First-principles data

isolated Ru adatom on one Co layer pseudomorphic with Cu(100); GGA-PBEsol (remark: not checked against measurements; the adatom is metastable, as it's lower once it enters or rearranges the surface; the added element's arrangement is assumed); ΔE$_{hop}$, easy direction: 0.902 eV; exchange-mechanism migration barrier of the adatom at the surface: 0.348 eV
Cu on Ru(0001)-supported pseudomorphic bilayer Rh (one adatom); r2SCAN+rVV10 (remark: not checked against measurements; the slab's magnetism may be an artefact; the added element's arrangement is assumed); ΔE$_{hop}$, easy direction: 0.118 eV
a single Cu adatom on W(110) with Sn in a quarter of its top layer; r2SCAN+rVV10 (remark: not checked against measurements; the added element's arrangement is assumed); ΔE$_{hop}$, easy direction: 0.810 eV
isolated Co adatom on Mo(110) with 25% Ni in the top layer; r2SCAN+rVV10 (remark: not checked against measurements; the added element's arrangement is assumed); ΔE$_{hop}$, easy direction: 0.761 eV; exchange-mechanism migration barrier of the adatom at the surface: 1.020 eV